crystal	space group	functional	result
hafnium chloride (HfCl3)	P6_3/mcm	r²SCAN+rVV10	Hf 5d partial density of states at the Fermi level per eV per Hf atom 0.31; Cl 3p partial density of states at the Fermi level per eV per Cl atom 0.025
calcium zirconium molybdenum oxide (Ca2ZrMoO6)	P2_1/c	r²SCAN+U shifted to the HSE06 gap	refractive index extrapolated to infinite wavelength 2.21; electronic contribution to the dielectric constant 4.87; index of refraction n for 589 nm light 2.11; static electronic birefringence 0.064; birefringence Δn at 589 nm 0.348; direct optical absorption onset E_onset at 1 μm⁻¹ 1.82 eV
Fe-Ni-Pd compound FeNiPd4	Cmmm	r2SCAN	shear modulus G 70.4 GPa; elastic modulus 187 GPa; negative ratio of transverse to axial strain 0.33; crystal density 10.8 g cm⁻³; bulk modulus (K) 185 GPa; universal elastic anisotropy index 0.82
Ba-Pt-Ag compound Ba2PtAg2	C2/m	r2SCAN	ρ × λ (worst axis) 39.5 ×10⁻¹⁶ Ω m²
Ti8In4CN3	P-3m1	r2SCAN	3d-projected electron count per Ti site in the occupied bands 2.7; centroid of the occupied Ti 3d PDOS (E_F = 0) -2.50 eV; 5s-projected electron count per In site in the occupied bands 1.1; centroid of the occupied In 5s PDOS (E_F = 0) -5.89 eV; 5p-projected electron count per In site in the occupied bands 2.3; centroid of the occupied In 5p PDOS (E_F = 0) -3.22 eV
TiSnBi	Fddd	r2SCAN	6s-projected electron count per Bi site in the occupied bands 1.8; centroid of the occupied Bi 6s PDOS (E_F = 0) -11.03 eV; 6p-projected electron count per Bi site in the occupied bands 3.3; centroid of the occupied Bi 6p PDOS (E_F = 0) -2.92 eV
LaAuOSe	Cmme	r2SCAN	Pugh's ratio B/G 2.36; speed of longitudinal sound waves 3.77 km s⁻¹; shear wave velocity 1.96 km s⁻¹; average elastic wave velocity v_m 2.19 km s⁻¹; Debye temperature θ_D 237 K; κ_ph,min 0.57 W m-1 K-1
yttrium iodide (YI2)	R3m	r²SCAN+rVV10	nearest-neighbour bond length d(Y–I) 3.10 Å
CaCuF5	C2/c	r2SCAN	electron effective mass m_n* (density of states) 12 m_0; conduction-band effective DOS at room temperature 1e+21 cm⁻³; energy offset of the next same-spin conduction band 0.00 eV; m_h* 3.4 m_0; hole DOS effective mass 9.7 m_0; effective density of states in the valence band at room temperature 7.6e+20 cm⁻³
Th-Os-Ag compound Th2OsAg	P2_1/m	r2SCAN	average volume of thorium atoms by Bader partitioning 24.1 Å^3; average volume of osmium atoms by Bader partitioning 28.0 Å^3; average volume of silver atoms by Bader partitioning 25.3 Å^3
Sc-Zn-In-Ga compound Sc4Zn2InGa	R-3m	r2SCAN	volume per atom 19 Å³/atom
Ca-Ni-Cu compound CaNiCu	Cm	r2SCAN	CIELAB lightness L* 80; a* (CIELAB colour) 0.00; b* (CIELAB color) 3; metric chroma C*_ab 3